First-principles data

Formula; Case; Functional; Remark; in-plane normal stress of the equally strained bulk along the 5.21 Å lattice vector (positive in tension) [GPa]; σ_yy of the identically strained bulk (in-plane y ⊥ 5.21 Å lattice vector, tensile > 0) [GPa]; Unsigned in-plane shear stress of the strain-matched bulk in the direction of the 5.21 Å cell edge [GPa]
a free-standing (100) film of 6 cation layers cut from polar orthorhombic (Pca21) ZrO2; polar axis c, at +3% biaxial strain, bare; r²SCAN+rVV10; not checked against measurements; 12.61; 12.97; 0.01